Formula; Symmetry; System; Theory; Difference between the largest and the smallest expansion along the cell's axes, from 300 K to 1200 K, in dynamics under a universal potential [10⁻⁶/K]
Al2Bi2KRu6Ti6; P-4m2, tetragonal; temperature: 1200; PET-MAD; 23.5